Computed values

Crystal  Space group  System  Theory  Remark  Result
SrAuCuGe2  #119  (001) biaxial strain, ε = +2.25%  DFT-PBEsol  -  ε_zz (z normal to the (001) plane) -1.844 %
SnPbCl2I2  P-1  -  rVV10  doubtful: it relaxed to a cell whose proportions differ from the given one's by over 8%  formation energy per atom -1.1 eV/atom